First-principles data

compound; case; theory; remark; result
cleavage of hydrogen from surface-bound CH2OH, with CHOH and H both staying adsorbed, on NbSi2(10-12) terminated by silicon; -; optB88-vdW//rev-vdW-DF2; "not checked against measurements; the surface itself rearranges"; ΔrE for separately adsorbed species 0.31 eV
the reaction Ru(PhEt)* + O* → Ru* + cyclo[C(CH2CH3)(O)CHCHCHCHCH]* on Ru(0001); PhEt: ethylbenzene; optB88-vdW//rev-vdW-DF2; this method puts whole depositions too far uphill; ΔrE for separately adsorbed species 1.14 eV
H-transfer step from adsorbed CH3NCH2 to the Ir(111) surface, CH3NCH2* → CH2NCH2* + H*; -; rev-vdW-DF2; not checked against measurements; ΔrE for separately adsorbed species 0.18 eV
the reaction CCCHCHCHO* + O* → CCCHCCHO* + OH* on Cu(111); -; RPBE//rev-vdW-DF2; not checked against measurements; ΔrE for separately adsorbed species 0.12 eV
elementary step Al(C2H5)2* → Al(C2H5)* + C2H5* on IrAl(110) with mixed Al/Ir termination; -; rev-vdW-DF2; this method puts whole depositions too far uphill; ΔrE for separately adsorbed species -0.37 eV
surface decomposition of HN(CH3)2* to N(CH3)2* + H* on the Si termination of TiSi2(111) in the C54 phase; -; RPBE//rev-vdW-DF2; not checked against measurements; ΔrE for separately adsorbed species 0.14 eV
H-transfer step from adsorbed CH3CHCH2 to the Rh(211) surface, CH3CHCH2* → CH3CHCH* + H*; -; RPBE//rev-vdW-DF2; not checked against measurements; ΔrE for separately adsorbed species -0.06 eV
the reaction AlH(CH3)2Cl* + RuCl(CO)3* → Al(CH3)2Cl* + RuHCl(CO)3* on Al-terminated RuAl(100); -; optB88-vdW//rev-vdW-DF2; this method puts whole depositions too far uphill; ΔrE for separately adsorbed species 0.31 eV
reaction Mo(CH3NCH2)(N(CH3)2)* → Mo(N(CH3)2)* + CH3NCH2* on Mo(110); -; RPBE//rev-vdW-DF2; this method puts whole depositions too far uphill; ΔrE for separately adsorbed species 0.47 eV
a-Ta2O5 slab with 4.7 surface OH per nm²; "reaction [C2H5O]* + MoO2Cl2 → Cl* + [C2H5O]MoO2Cl at a full inhibitor layer of ethanol (bound by EtOH + OH* → C2H5O* + H2O; 4.7 per nm²), less one molecule per cell,, 1.27 nm² periodic slab model"; r2SCAN+rVV10; "not checked against measurements; one patch of a glass that a learned potential made; the slab has a lower form"; reaction energy from the separated reactants to the separated products 0.14 eV
CO* dissociation to C* and O* on Al3Ti(110) terminated by Al; -; r2SCAN+rVV10//rev-vdW-DF2; not checked against measurements; ΔrE for separately adsorbed species -1.33 eV
elementary step H2O(ads) + I(ads) → HI(ads) + OH(ads) on CsCl-type RuSi(110) with Ru/Si termination; -; r2SCAN+rVV10//rev-vdW-DF2; not checked against measurements; ΔrE for separately adsorbed species 1.19 eV
Cl-transfer step from adsorbed CH3Cl to the W(110) surface, CH3Cl* → CH3* + Cl*; -; RPBE//rev-vdW-DF2; not checked against measurements; ΔrE for separately adsorbed species -2.06 eV
reaction MoH2(Cp)* → MoH2* + (Cp)* on Si-terminated Mo3Si(110); -; rev-vdW-DF2; this method puts whole depositions too far uphill; ΔrE for separately adsorbed species 1.74 eV
cleavage of chlorine from surface-bound SiClI, with SiI and Cl both staying adsorbed, on NiSi2(111) terminated by silicon; -; rev-vdW-DF2; not checked against measurements; ΔrE for separately adsorbed species -0.36 eV
scission of AlH2I* into AlHI* and H* on γ-TiAl(110) terminated by Al; -; r2SCAN+rVV10//rev-vdW-DF2; "this method puts whole depositions too far uphill; a bond is so stretched that an adsorbate may be little more than its pieces; the slab's lower magnetic state isn't used"; ΔrE for separately adsorbed species -0.33 eV
conversion of adsorbed Al(CH3)3Cl and adsorbed Ta(CH3)3Cl into adsorbed Ta(CH3)4Cl and adsorbed Al(CH3)2Cl on Al-terminated Al3Ta(110); -; r2SCAN+rVV10//rev-vdW-DF2; this method puts whole depositions too far uphill; ΔrE for separately adsorbed species 0.04 eV
reaction acac* → CH3C(CH)O* + CH3CO* on Ni/Si-terminated NiSi(111); acac: acetylacetonate; r2SCAN+rVV10//rev-vdW-DF2; not checked against measurements; ΔrE for separately adsorbed species -0.60 eV
Co–Cl bond scission of CoCl* to Co* + Cl* over the Si termination of CoSi2(111); -; RPBE//rev-vdW-DF2; this method puts whole depositions too far uphill; ΔrE for separately adsorbed species 0.02 eV
loss of one I atom from adsorbed AlH3I to the surface, forming AlH3* and I*, on Al-terminated CuAl2(001) (θ phase); -; rev-vdW-DF2; this method puts whole depositions too far uphill; ΔrE for separately adsorbed species 0.09 eV
amorphous-phase SiO2; reaction Si-O + HCl → Si-Cl + H-O of one molecule with one Si-O bond, attack on the Si of an SiO4 unit at one 1.62 Å bond chosen for a low saddle point, leaving O shared by 2 Si with a bridging angle of 128°; rev-vdW-DF2 on r2SCAN+rVV10 geometries; "the same calculation in r2SCAN+rVV10 missed its lab check on reaction energies; a learned potential made the glass"; product-state energy with the free molecule plus empty glass as the zero of energy (negative = more stable) 0.52 eV
amorphous Al2O3 with 7.2 OH per nm²; reaction phenol → OPh* + H* (by O-H scission), 1.11 nm² cell; ωB97M-V//r2SCAN+rVV10; "not checked against measurements; one patch of a glass that a learned potential made; the slab has a lower form"; final-state energy with products adsorbed, relative to reactants at infinite separation -1.23 eV
amorphous Si46N32C26H28 (SiCN:H, [H] = 21 at.%); reaction Si-H + H2O → Si-OH + H2 of one molecule with one Si-H bond, at one 1.49 Å bond picked for a low transition state and for a low product, with the attacked Si bonded to 1 H and 3 N, and the leaving H to 1 Si; r2SCAN on r2SCAN+rVV10 geometries; "the same calculation in r2SCAN+rVV10 missed its lab check on reaction energies; the glass is a bond-switching model; this glass's gap and easiest reactions may be those of defects"; reaction energy (relative to the gas-phase molecule and pristine glass, by-product in the gas phase, negative if exothermic) -1.26 eV
the reaction Ni(iPr-amd)2* → Ni(iPr-amd)* + iPr-amd* on Al/Ni-terminated NiAl(110); iPr-amd: N,N'-diisopropylacetamidinate; rev-vdW-DF2; this method puts whole depositions too far uphill; ΔrE for separately adsorbed species -1.42 eV
reaction NiCp2* → Ni(cyclo[CCHCHCHCH])(Cp)* + H* on Ni-terminated δ-Ni2Si(100) (axes b < a < c); -; optB88-vdW//rev-vdW-DF2; this method puts whole depositions too far uphill; ΔrE for separately adsorbed species -2.10 eV
reaction Sc(Me-amd)2* → Sc(CH3NC(CH3)NCH2)(Me-amd)* + H* on Al/Sc-terminated Al3Sc(111); Me-amd: N,N'-dimethylacetamidinate; RPBE//rev-vdW-DF2; this method puts whole depositions too far uphill; ΔrE for separately adsorbed species 0.13 eV
reaction Ti(N(CH3)2)2N* → Ti(N(CH3)2)N* + N(CH3)2* on N/Ti-terminated TiN(100); -; optB88-vdW//rev-vdW-DF2; this method puts whole depositions too far uphill; ΔrE for separately adsorbed species 1.56 eV
amorphous InGaZnO4 with 6.9 OH per nm²; "reaction O-H* + HfCl4 → O-HfCl3* + HCl at a full inhibitor layer of (dimethylamino)trimethylsilane (bound by SiMe3(NMe2) + H* → SiC3H9* + C2H7N; 3.4 per nm²), less one molecule per cell,, 1.16 nm² cell"; ωB97M-V//r2SCAN+rVV10; "not checked against measurements; one patch of a glass that a learned potential made; the slab has a lower form"; reaction energy from the separated reactants to the separated products -0.23 eV
amorphous Ga2O3; reaction Ga-O + H2O → Ga-OH + H-O of one molecule with one Ga-O bond, at one 1.89 Å bond picked for a low transition state, with the attacked Ga bonded to 5 O, and the leaving O to 3 Ga at angles of 103° and 118° to the bond; rev-vdW-DF2 on r2SCAN+rVV10 geometries; "the same calculation in r2SCAN+rVV10 missed its lab check on reaction energies; a learned potential made the glass; other bonds change too; the search is unsure in glasses with a metal"; product-state energy with the free molecule plus empty glass as the zero of energy (negative = more stable) -0.48 eV
a-HfO2 slab with 6.7 surface OH per nm²; reaction Hf(NO3)4 → Hf(NO3)3* + NO3*, 1.19 nm² periodic slab model; rev-vdW-DF2//r2SCAN+rVV10; "not checked against measurements; one patch of a glass that a learned potential made"; final-state energy with products adsorbed, relative to reactants at infinite separation -2.27 eV
reaction between AlH2 and Co(tmeda)Cl2 giving AlH2Cl and Co(tmeda)Cl on the Al/Co-terminated (110) facet of CoAl (all species adsorbed); tmeda: tetramethylethylenediamine; RPBE//rev-vdW-DF2; "this method puts whole depositions too far uphill; may include the slab's own magnetism"; ΔrE for separately adsorbed species -1.60 eV
otherwise H-covered Si(110); reaction Cl* + H* → HCl(g) (recombinative desorption) at two top atoms that surface each other across a trough (Ge-Cl and Ge-H), 1.25 nm² cell; RPBE//r2SCAN+rVV10; not checked against measurements; reaction energy to the separated products 1.85 eV